Computed values

Ag8SnSe6 in Pmn21
functional: r²SCAN
mean Bader effective charge QB of Ag: 0.30 e
mean Bader effective charge QB of Sn: 1.29 e
mean Bader effective charge QB of Se: -0.62 e

GeSi7O16 in P3121, #152
functional: HSE
computed band gap including spin-orbit coupling: 7.30 eV